DFT results

crystal & space group & method & maximum spin polarization of the phonon-limited current over all directions [%] & absolute value of the average spin polarisation of the phonon-limited current [%] & lowest principal resistivity ρ$_{min}$ at 300 K (phonon scattering only) [μΩ-cm] \\
\hline
FePt5Ga2 & Cmmm & DFT-PBEsol & 0.00 & 0.00 & 53.55 \\
GaGeMn & #129 & DFT-PBEsol & 0.00 & 0.00 & 68.35 \\
MnPd$_6$Sb & #123 & DFT-PBEsol & 0.00 & 0.00 & 25.28 \\
Ge$_2$LaMn$_2$ & #139 & DFT-PBEsol & 0.00 & 0.00 & 177.62 \\
GdRuSn & #129 & DFT-PBEsol & 0.00 & 0.00 & 61.28 \\
AlFe$_3$Nb$_2$ & #194 & DFT-PBEsol & 0.00 & 0.00 & 130.84 \\
Au$_5$Mn$_2$ & #12 & DFT-PBEsol & 0.00 & 0.00 & 9.26 \\
AlGa$_2$Mn$_3$ & #65 & DFT-PBEsol & 0.00 & 0.00 & 19.03 \\
Au$_4$Fe & #87 & DFT-PBEsol & 0.00 & 0.00 & 17.99 \\